DFT results

formula	symmetry	method	result
titanium oxide (Ti3O2)	No. 167	r2SCAN	plasma frequency ωp 1.8 eV; rms Fermi velocity √⟨v_F²⟩ 0.24 ×10⁶ m/s; spin-summed density of states at the Fermi energy 0.24 per eV per atom; electron–phonon mass-enhancement parameter λ 0.22; transport electron-phonon coupling constant 0.23; energy below which phonons contribute 50% of the transport coupling constant λtr 26 meV
titanium nitride (Ti3N)	No. 167	r2SCAN	ħω_p,a 2.4 eV; plasma frequency ωp along c 3.4 eV
intermetallic V3Cu	No. 65	r2SCAN	plasma frequency ωp 5.3 eV; rms Fermi velocity √⟨v_F²⟩ 0.39 ×10⁶ m/s; spin-summed density of states at the Fermi energy 0.87 per eV per atom; electron–phonon mass-enhancement parameter λ 0.63; transport electron-phonon coupling constant 0.68; energy below which phonons contribute 50% of the transport coupling constant λtr 25 meV
intermetallic MoPt	No. 51	PBEsol + SOC	plasma frequency ωp 4.9 eV; rms Fermi velocity √⟨v_F²⟩ 0.39 ×10⁶ m/s; Allen–Dynes logarithmically averaged phonon energy 20 meV; root-mean-square phonon energy ħω_2 weighted by electron–phonon coupling 21 meV; λ⟨ω²⟩ 220 meV²; phonon energy at which the cumulative electron-phonon coupling λ(ω) reaches half its total 20 meV
intermetallic Zr2Cd	No. 139	r2SCAN	plasma frequency ωp 4.2 eV; rms Fermi velocity √⟨v_F²⟩ 0.41 ×10⁶ m/s; spin-summed density of states at the Fermi energy 0.90 per eV per atom; electron–phonon mass-enhancement parameter λ 0.66; transport electron-phonon coupling constant 0.64; energy below which phonons contribute 50% of the transport coupling constant λtr 15 meV
ordered Hf0.5Zr0.5C	No. 166	PBEsol + SOC	ħω_p,a 3.2 eV; plasma frequency ωp along c 3.2 eV
zirconium silicide (Zr3Si2)	No. 127	r2SCAN	plasma frequency ωp 3.5 eV; rms Fermi velocity √⟨v_F²⟩ 0.34 ×10⁶ m/s; spin-summed density of states at the Fermi energy 0.78 per eV per atom; electron–phonon mass-enhancement parameter λ 0.41; transport electron-phonon coupling constant 0.41; energy below which phonons contribute 50% of the transport coupling constant λtr 21 meV
intermetallic YPd5Al2	No. 139	r2SCAN	plasma frequency ωp 4.1 eV; rms Fermi velocity √⟨v_F²⟩ 0.66 ×10⁶ m/s; Allen–Dynes logarithmically averaged phonon energy 16 meV; root-mean-square phonon energy ħω_2 weighted by electron–phonon coupling 22 meV; λ⟨ω²⟩ 62 meV²; phonon energy at which the cumulative electron-phonon coupling λ(ω) reaches half its total 15 meV
neodymium copper silicide (NdCuSi)	No. 194	r2SCAN	plasma frequency ωp 2.9 eV; rms Fermi velocity √⟨v_F²⟩ 0.39 ×10⁶ m/s; Allen–Dynes logarithmically averaged phonon energy 15 meV; root-mean-square phonon energy ħω_2 weighted by electron–phonon coupling 20 meV; λ⟨ω²⟩ 130 meV²; phonon energy at which the cumulative electron-phonon coupling λ(ω) reaches half its total 15 meV
nickel zirconium antimonide (Ni2ZrSb)	No. 194	PBEsol + SOC	ħω_p,a 3.5 eV; plasma frequency ωp along c 1.7 eV
intermetallic Mn3Ga2Al2	No. 12	PBEsol	plasma frequency per spin channel 1.8 eV; Fermi-level DOS for each spin direction 0.22 per eV per atom; λe-ph (spin-up and spin-down carriers, each) 0.31; transport e-ph coupling strength for each spin direction 0.33
calcium rhodium boride (Ca3Rh8B6)	No. 69	r2SCAN	plasma frequency ωp 3.4 eV; rms Fermi velocity √⟨v_F²⟩ 0.46 ×10⁶ m/s; Allen–Dynes logarithmically averaged phonon energy 25 meV; root-mean-square phonon energy ħω_2 weighted by electron–phonon coupling 37 meV; λ⟨ω²⟩ 460 meV²; phonon energy at which the cumulative electron-phonon coupling λ(ω) reaches half its total 21 meV
tantalum iron phosphide (TaFeP)	No. 62	r2SCAN	plasma frequency ωp 1.9 eV; rms Fermi velocity √⟨v_F²⟩ 0.27 ×10⁶ m/s; Allen–Dynes logarithmically averaged phonon energy 25 meV; root-mean-square phonon energy ħω_2 weighted by electron–phonon coupling 31 meV; λ⟨ω²⟩ 140 meV²; phonon energy at which the cumulative electron-phonon coupling λ(ω) reaches half its total 27 meV
zirconium telluride (ZrTe3)	No. 11	PBEsol + SOC	plasma frequency ωp 3.7 eV; rms Fermi velocity √⟨v_F²⟩ 0.72 ×10⁶ m/s; Allen–Dynes logarithmically averaged phonon energy 11 meV; root-mean-square phonon energy ħω_2 weighted by electron–phonon coupling 14 meV; λ⟨ω²⟩ 69 meV²; phonon energy at which the cumulative electron-phonon coupling λ(ω) reaches half its total 11 meV
ordered Ta0.5Nb0.5Mn	No. 123	r2SCAN	plasma frequency ωp 4.9 eV; rms Fermi velocity √⟨v_F²⟩ 0.71 ×10⁶ m/s; Allen–Dynes logarithmically averaged phonon energy 25 meV; root-mean-square phonon energy ħω_2 weighted by electron–phonon coupling 29 meV; λ⟨ω²⟩ 110 meV²; phonon energy at which the cumulative electron-phonon coupling λ(ω) reaches half its total 30 meV
intermetallic TiPdPtAu	No. 119	PBEsol + SOC	ħω_p,a 3.7 eV; plasma frequency ωp along c 4.8 eV
intermetallic SmPdTl	No. 189	r2SCAN	plasma frequency ωp 3.4 eV; rms Fermi velocity √⟨v_F²⟩ 0.41 ×10⁶ m/s; spin-summed density of states at the Fermi energy 0.62 per eV per atom; electron–phonon mass-enhancement parameter λ 0.50; transport electron-phonon coupling constant 0.51; energy below which phonons contribute 50% of the transport coupling constant λtr 9.3 meV
intermetallic V4Al3	No. 139	r2SCAN	plasma frequency ωp 4.0 eV; rms Fermi velocity √⟨v_F²⟩ 0.41 ×10⁶ m/s; spin-summed density of states at the Fermi energy 0.51 per eV per atom; electron–phonon mass-enhancement parameter λ 0.30; transport electron-phonon coupling constant 0.30; energy below which phonons contribute 50% of the transport coupling constant λtr 29 meV
intermetallic CaAl4	No. 139	r2SCAN	ħω_p,a 5.3 eV; plasma frequency ωp along c 2.9 eV
Zr3C2N	No. 164	r2SCAN	plasma frequency ωp 5.2 eV; rms Fermi velocity √⟨v_F²⟩ 0.88 ×10⁶ m/s; spin-summed density of states at the Fermi energy 0.17 per eV per atom; electron–phonon mass-enhancement parameter λ 0.31; transport electron-phonon coupling constant 0.37; energy below which phonons contribute 50% of the transport coupling constant λtr 50 meV
lanthanum tin telluride (La3SnTe2)	No. 71	PBEsol + SOC	ħω_p,a 2.9 eV; Drude plasma frequency along b 3.3 eV; plasma frequency ωp along c 3.1 eV
Pd2B	Pnnm	r2SCAN	plasma frequency ωp 5.8 eV; rms Fermi velocity √⟨v_F²⟩ 0.79 ×10⁶ m/s; Allen–Dynes logarithmically averaged phonon energy 14 meV; root-mean-square phonon energy ħω_2 weighted by electron–phonon coupling 27 meV; λ⟨ω²⟩ 250 meV²; phonon energy at which the cumulative electron-phonon coupling λ(ω) reaches half its total 11 meV
intermetallic TmAu3Al7	No. 167	r2SCAN	plasma frequency ωp 3.6 eV; rms Fermi velocity √⟨v_F²⟩ 0.69 ×10⁶ m/s; spin-summed density of states at the Fermi energy 0.19 per eV per atom; electron–phonon mass-enhancement parameter λ 0.22; transport electron-phonon coupling constant 0.22; energy below which phonons contribute 50% of the transport coupling constant λtr 18 meV
scandium bismuth selenide (Sc5Bi4Se)	No. 139	r2SCAN	ħω_p,a 2.9 eV; plasma frequency ωp along c 1.8 eV
Ta2Te3	C2/m	PBEsol + SOC	plasma frequency ωp 1.7 eV; rms Fermi velocity √⟨v_F²⟩ 0.26 ×10⁶ m/s; spin-summed density of states at the Fermi energy 0.41 per eV per atom; electron–phonon mass-enhancement parameter λ 0.43; transport electron-phonon coupling constant 0.41; energy below which phonons contribute 50% of the transport coupling constant λtr 10 meV
L10 NiPt	-	PBEsol	ħω_p (majority spin) 4.9 eV; N(EF) for majority spin 0.30 per eV per atom; electron-phonon coupling strength in the majority-spin channel 0.13; electron–phonon transport coupling constant λtr for majority-spin carriers 0.13; minority-spin plasma energy 5.2 eV; minority-spin DOS at EF 1.33 per eV per atom
mitrofanovite Pt3Te4	No. 166	r2SCAN	ħω_p,a 4.7 eV; plasma frequency ωp along c 2.7 eV
La2Ir2Cu	Immm	PBEsol + SOC	plasma frequency ωp 3.8 eV; rms Fermi velocity √⟨v_F²⟩ 0.43 ×10⁶ m/s; spin-summed density of states at the Fermi energy 0.62 per eV per atom; electron–phonon mass-enhancement parameter λ 0.62; transport electron-phonon coupling constant 0.60; energy below which phonons contribute 50% of the transport coupling constant λtr 8.3 meV
zirconium oxide (Zr6O)	No. 162	r2SCAN	ħω_p,a 2.4 eV; plasma frequency ωp along c 3.7 eV
Sc5AsS5	C2/m	r2SCAN	plasma frequency ωp 3.7 eV; rms Fermi velocity √⟨v_F²⟩ 0.58 ×10⁶ m/s; Allen–Dynes logarithmically averaged phonon energy 25 meV; root-mean-square phonon energy ħω_2 weighted by electron–phonon coupling 28 meV; λ⟨ω²⟩ 200 meV²; phonon energy at which the cumulative electron-phonon coupling λ(ω) reaches half its total 25 meV
intermetallic BaPt2	No. 227	PBEsol + SOC	plasma frequency ωp 3.5 eV; rms Fermi velocity √⟨v_F²⟩ 0.44 ×10⁶ m/s; spin-summed density of states at the Fermi energy 0.51 per eV per atom; electron–phonon mass-enhancement parameter λ 0.34; transport electron-phonon coupling constant 0.32; energy below which phonons contribute 50% of the transport coupling constant λtr 11 meV
niobium boride (Nb3B2)	No. 127	r2SCAN	ħω_p,a 4.3 eV; plasma frequency ωp along c 5.5 eV